DFT results

compound & system & theory & remark & result \\
\hline
amorphous InGaZnO4 & O atom (bonded to 1 Ga and 2 Zn; 3.26 Å from the defect) at an O vacancy holding one H (charge +1; as H on metal; the missing O was bonded to 2 Ga and 2 Zn; nearest metals Zn at 1.7 Å, Ga at 1.7 Å, Ga at 2.3 Å, Zn at 2.6 Å and Zn at 3.6 Å) & LAK on r2SCAN geometries & such values missed their lab check; a learned potential made the glass & ¹⁷O quadrupole coupling C_Q (eQV_zz/h) 5.13 MHz \\
amorphous In-Ga-Zn-O (In:Ga:Zn = 1:2:1) & O atom (bonded to 1 In and 2 Ga; to 1 In, 2 Ga and 1 Zn without the defect; 2.88 Å from the defect) at an O vacancy (charge +2; the missing O was bonded to 1 In, 2 Ga and 1 Zn; nearest metals Ga at 2.4 Å, Zn at 2.5 Å, In at 2.5 Å, Ga at 2.8 Å and Ga at 3.6 Å) & LAK on r2SCAN geometries & such values missed their lab check; a learned potential made the glass & ¹⁷O quadrupole coupling C_Q (eQV_zz/h) 4.14 MHz \\
amorphous In-Ga-Zn oxide (In:Ga:Zn = 2:1:1) & O atom (bonded to 3 In; 3.56 Å from the defect) at an O vacancy holding one H (charge -1; as H on metal; the missing O was bonded to 2 In and 2 Zn; nearest metals Zn at 1.5 Å, In at 2.1 Å, In at 2.2 Å, Zn at 2.4 Å and In at 3.4 Å) & r2SCAN & such values missed their lab check; a learned potential made the glass; it may ionize in a larger cell; metals trap two of the electrons, and in HSE06 such forms are almost never as stable as charge +1 & ¹⁷O quadrupole coupling C_Q (eQV_zz/h) 3.32 MHz; η (EFG) 0.61 \\
In-Ga-O in the amorphous phase (In:Ga at. ratio 2:1) & O atom (bonded to 2 In and 1 Ga; 3.00 Å from the defect) at an O vacancy (charge +2; the missing O was bonded to 3 In and 1 Ga; nearest metals In at 2.1 Å, Ga at 2.1 Å, In at 2.4 Å, In at 2.7 Å and Ga at 3.1 Å) & HSE06 on r2SCAN geometries & such values missed their lab check; a learned potential made the glass & ¹⁷O quadrupole coupling C_Q (eQV_zz/h) 5.08 MHz \\
amorphous Ga2O3 & O atom (bonded to 3 Ga at 1.85 to 1.92 Å), defect-free, quenched sample 1 & r2SCAN with semicore states & such values missed their lab check; a learned potential made the glass & ¹⁷O quadrupole coupling C_Q (eQV_zz/h) 5.02 MHz \\
amorphous In-Ga-Zn-O (In:Ga:Zn = 1:1:4) & O atom (bonded to 1 Ga and 3 Zn at 1.92 to 2.24 Å), defect-free, quenched sample 1 & HSE06 on r2SCAN geometries & such values missed their lab check; a learned potential made the glass & ¹⁷O quadrupole coupling C_Q (eQV_zz/h) 1.72 MHz \\
amorphous In-Ga oxide (In:Ga = 1:1) & O atom (bonded to 2 In and 1 Ga; 2.90 Å from the defect) at an O vacancy holding one H (charge -1; as H on metal; the missing O was bonded to 2 In and 1 Ga; nearest metals In at 1.8 Å, In at 2.1 Å, Ga at 2.1 Å, In at 3.7 Å and Ga at 3.7 Å) & LAK on r2SCAN geometries & such values missed their lab check; a learned potential made the glass; metals trap two of the electrons, and in HSE06 such forms are almost never as stable as charge +1 & ¹⁷O quadrupole coupling C_Q (eQV_zz/h) 5.17 MHz \\
amorphous In-Ga-Zn-O (In:Ga:Zn = 1:1:2) & O atom (bonded to 1 In, 1 Ga and 2 Zn; 3.13 Å from the defect) at interstitial H (charge +1; as a hydroxyl; nearest metals Zn at 2.3 Å, Ga at 2.4 Å, Ga at 2.7 Å, Zn at 2.9 Å and Zn at 3.1 Å) & LAK on r2SCAN geometries & such values missed their lab check; a learned potential made the glass; includes a lasting rearrangement of the glass & ¹⁷O quadrupole coupling C_Q (eQV_zz/h) -2.02 MHz \\
amorphous In-Ga-Zn-O (In:Ga:Zn = 5:1:6) & O atom (bonded to 2 In and 2 Zn; 3.04 Å from the defect) at an O vacancy (charge 0; the missing O was bonded to 3 In and 1 Zn; nearest metals In at 1.5 Å, Zn at 1.8 Å, In at 2.3 Å, In at 2.9 Å and Zn at 3.3 Å) & LAK on r2SCAN geometries & such values missed their lab check; a learned potential made the glass & ¹⁷O quadrupole coupling C_Q (eQV_zz/h) -1.77 MHz \\
amorphous In-Ga-Zn oxide (In:Ga:Zn = 10:1:1) & O atom (bonded to 4 In; 3.07 Å from the defect) at interstitial H (charge -1; as H on metal; nearest metals In at 1.9 Å, In at 2.2 Å, In at 2.5 Å, In at 3.4 Å and In at 3.6 Å) & r2SCAN & such values missed their lab check; a learned potential made the glass; usually not the lowest form at this charge; includes a lasting rearrangement of the glass; the sign means little, as η is near 1 & ¹⁷O quadrupole coupling C_Q (eQV_zz/h) -2.09 MHz; η (EFG) 0.95 \\
amorphous In-Ga-Zn-O (In:Ga:Zn = 2:2:1) & O atom (bonded to 2 In and 1 Ga; to 1 In and 2 Ga without the defect; 3.32 Å from the defect) at interstitial H (charge -1; as a hydroxyl; nearest metals Zn at 2.5 Å, In at 2.6 Å, In at 2.6 Å, Zn at 2.9 Å and Ga at 3.0 Å) & r2SCAN & such values missed their lab check; a learned potential made the glass; metals trap two of the electrons, and in HSE06 such forms are almost never as stable as charge +1; includes a lasting rearrangement of the glass; the sign means little, as η is near 1 & ¹⁷O quadrupole coupling C_Q (eQV_zz/h) 4.28 MHz; η (EFG) 0.93 \\
In-Zn-O in the amorphous phase (In:Zn at. ratio 1:2) & O atom (bonded to 1 In and 3 Zn; 2.64 Å from the defect) (the lower in coupling of 2 such) at an O vacancy holding one H (charge -1; as H on metal; the missing O was bonded to 2 In and 2 Zn; nearest metals Zn at 1.9 Å, Zn at 2.0 Å, In at 2.2 Å, In at 2.4 Å and Zn at 3.3 Å) & LAK on r2SCAN geometries & such values missed their lab check; a learned potential made the glass; it may ionize in a larger cell; metals trap two of the electrons, and in HSE06 such forms are almost never as stable as charge +1 & ¹⁷O quadrupole coupling C_Q (eQV_zz/h) 2.33 MHz \\